Simulation summary

At the LDA level, AlWSr2O6 (Fm-3m, No. 225) shows a V/N of 11.2 Å3/atom.
At the r²SCAN level, PdAg3 (Pm-3m, No. 221) (constrained to the Ag3Cu lattice) (remark: without LO-TO splitting) shows a highest phonon wavenumber at q = 0 (without LO–TO splitting) of 200 cm⁻¹.
At the TASK level, ZrHfSi2 (Amm2, No. 38) (constrained to the HfZrGa2 lattice) shows a calculated energy band gap of 0.00 eV.
At the vdW-DF3-opt2 level, MgZnHfO4 (Cm) shows a CBM effective mass of 0.40 m0.
According to PBEsol+D3(BJ), BiPbCsI6 (P312, No. 149) has a mean high-frequency relative permittivity of 4.239, a mean long-wavelength refractive index of 2.059 and an optical anisotropy Δn (ne − no) of -0.309.
At the HSE level, RhCdTlCl6 (P312, No. 149) shows a cell parameter a of 6.545 Å, a unit-cell parameter c of 7.107 Å, a theoretical density of 3.983 g/cc, a mean nearest-neighbor separation of 2.478 Å, a minimum distance from Tl to its nearest neighbors of 3.250 Å and a longest Tl–neighbour distance in the first coordination sphere of 3.250 Å.
According to r²SCAN, CdHfN2 (R-3m) has a formation enthalpy of -0.95 eV per atom.
At the EAM (force field) level, Al4AgMg (C2/m, No. 12) (remark: without LO-TO splitting) shows a highest phonon wavenumber at q = 0 (without LO–TO splitting) of 324 cm⁻¹.